Calculated properties

[HSE06 on r2SCAN+rVV10 geometries] Sn-doped m-ZrO2 (P21/c), 6.25 cat% Sn, in-plane lattice fixed to the polar phase's (001) plane at -2% biaxial strain, most stable orientation of this phase, one Zr30Sn2O64 special quasirandom structure (remark: not checked against measurements): total energy difference with respect to the Pca2_1 ferroelectric film = -47.9 meV per formula unit
[r2SCAN+rVV10//rev-vdW-DF2] overall reaction Pt(CH3)2(CO)2(g) + HCHO(g) = Pt(s) + 3CO(g) + 2CH4(g) (remark: this method missed its lab check, putting depositions too far uphill): reaction energy (electronic) = -0.40 eV, reaction free energy ΔG(T = 200 °C, pi = 1 bar for each gas) = -2.31 eV, reaction free energy ΔG(T = 300 °C, pi = 1 bar for each gas) = -2.68 eV, reaction free energy ΔG(T = 400 °C, pi = 1 bar for each gas) = -3.04 eV
[ωB97M-V//ωB97X-D3(BJ)] product complex of the gas-phase abstraction Cu(iPr-amd) + O → Cu(CH3CH(CH3)NC(CH2)NCH(CH3)CH3) + OH, triplet; iPr-amd: N,N'-diisopropylacetamidinate (remark: not checked against measurements): enthalpy relative to the separated reactants at 298 K = -306.6 kJ mol⁻¹
[LC-ωPBE-D3(BJ)/SMD//B3LYP-D4] aqueous oxidation of the Ge-Si bond of GeH2-Si on an edge of a ten-atom cage cut from silicon and capped with H, as on a (100) face, with Si elsewhere (a cluster model of SiGe) by H2O2, extra explicit H2O: 3, etchant: 1 mol/L, reaction type: multistep oxidation (remark: this method missed its lab check; the change with temperature is unreliable; ωB97M-V's barriers for Ge and SiGe are far above those from measured etch rates): common logarithm of the transition-state theory (TST) rate per bond per second in 1 molar etchant at 80 °C = -12.0
[PBE0-D3(BJ)//ωB97X-D3(BJ)] reactant complex of the gas-phase protolysis MoHCp(CO)3 + HCOOH → Mo(HCOO)Cp(CO)3 + H2, singlet state (remark: not checked against measurements): enthalpy relative to the separated reactants at 298 K = -20.2 kJ mol⁻¹
[DFT-r2SCAN] cubic ZrN (Fm-3m), diffusion of interstitial Ga (remark: not checked against measurements): migration barrier in all three dimensions = 3.08 eV, dissolution energy of Ga at the rate-limiting saddle point (reference: bulk gallium) = 11.15 eV, energy of the true interstitial relative to the lowest-energy configuration, in which it occupies a host site = 2.24 eV, interstitial migration energy Em along a path that never takes a substitutional site = 0.84 eV
[PBEsol ΔSCF on r2SCAN+rVV10 geometries] (101) surface of α-cristobalite SiO2 bearing 2.4 trimethylsiloxy and 2.4 OH groups per square nanometer, C atom (in a molecule with no bond to the surface; bonded to 3 H and N; one of 4 alike) of intact adsorbed Hf(NEtMe)4, θ = 0.61 nm⁻² (remark: its lab check passed, but had no case like this; one of several forms of this termination): BE(C 1s) relative to E_vac of the surface prior to adsorption (single-line experimental calibration) = 289.88 eV
[BEEF-vdW on rev-vdW-DF2 geometries] bare RuO2(110), ordered monolayer of the amine C18H39N (R-NH2 → RNH2*, R = octadecyl) (remark: not checked against measurements; r2SCAN+rVV10's magnetism here may be an artefact; a small difference, which magnifies errors; at one density or more, without spin, though the layer may be magnetic): grafting energy per additional molecule between grafting densities of 2.55 and 3.40 nm⁻² (negative = favourable) = -1.8 eV, grafting energy per additional molecule between grafting densities of 3.40 and 5.10 nm⁻² (negative = favourable) = -1.0 eV
[r2SCAN+rVV10] β-Si3N4(0001) functionalized with OH at 6.0/nm² and NH at 6.0/nm², band of the O-H stretch of OH bonded to Si (one mode per cell) at the reacting site after the step O-H* + HfCl4 → O-HfCl3* + HCl, cell area 1.5 nm² (remark: the product may have lower forms): average bond length for the stretching mode = 0.962 Å, bond-parallel Cartesian force constant k∥ between the two bonded atoms = 49.6 eV/Å²
[r2SCAN-D4/SMD//B3LYP-D4] aqueous-phase reaction of OH⁻/N(CH3)4⁺ with the low-k OSG model cluster Si(CH3)2(OH)–OSi(OH)3 that breaks the Si–O bond, microsolvated by 3 additional H2O, c(preassociated etchant) = 1 mol/L, associative path (remark: this method missed its lab check): free energy of the pre-reaction complex with respect to the isolated reactants at 25 °C = -39.9 kJ mol⁻¹, ΔG_TS1 referenced to the separate reactants (Si–O bond making and H transfer, T = 25 °C) = 41.3 kJ mol⁻¹, Gibbs energy of the addition intermediate at 25 °C measured from the isolated reactants = 29.1 kJ mol⁻¹, free energy of the second transition state (Si–O bond breaking) relative to the isolated reactants at 25 °C = 51.0 kJ mol⁻¹, Gibbs free energy of the product complex relative to the separated reactants at 25 °C = -20.7 kJ mol⁻¹
[HSE06 ΔSCF on r2SCAN+rVV10 geometries] hydroxylated m-HfO2(-111) termination (per nm²: 2.3 terminal OH, 2.3 μ-OH, 2.3 H2O), surface O atom (bonded to H and 3 Hf; donating an H bond to S; 1.3 Å below the adsorbate-free surface's top heavy atom) beside reacted H2S (split into SH (on Hf) and H (on O)), θ = 0.76 nm⁻² (remark: its lab check passed, but had no case like this; other products may be lower): BE(O 1s) relative to E_vac of the surface prior to adsorption (single-line experimental calibration) = 536.14 eV, O 1s BE shift from the substrate signal = 1.41 eV
[DFT-HSE06] tetragonal HfSiO4 (I41/amd), Si–vacancy defect pair (Si(Hf)–V(O)), ground-state configuration in each charge state (remark: not checked against measurements): minimum principal component of the elastic dipole tensor for q = 0 (positive = expansive) = -22.5 eV, P2 (q = 0), elastic dipole tensor eigenvalue with P1 ≤ P2 ≤ P3 (positive for expansion) = -10.4 eV, elastic dipole tensor, max. principal value (q = 0, > 0 for expansion) = 1.3 eV